Computed values

HSE06 on r²SCAN geometries gives the 18 Ga atoms in amorphous indium gallium oxide with an atomic In:Ga ratio of 3:1 (quenched sample no. 5, free of defects) (remark: such values missed their lab check; a learned potential made the glass) a mean absolute C_Q(⁷¹Ga) (all sites) of 15.0 MHz, a mean absolute ⁷¹Ga quadrupolar coupling constant C_Q over the 9 sites coordinated by 4 O atoms of 17.1 MHz and a mean absolute ⁷¹Ga quadrupolar coupling constant C_Q over the 7 sites coordinated by 5 O atoms of 13.2 MHz.